Computed values

Calculations on threefold-coordinated Si with back bonds to one Ge, one O and one Si near the interface of HfO2/SiO2 on Si-strained Si0.75Ge0.25(001) (0.6 Å into the Si0.75Ge0.25 from interface 1, the upper (001) face of Si0.75Ge0.25 against SiO2, total charge 0, reaction: Si-H + H2O → Si-OH + H2) with r²SCAN+rVV10 (remark: one path at one site in one model; not checked against measurements) yield a forward activation energy of 3.32 eV.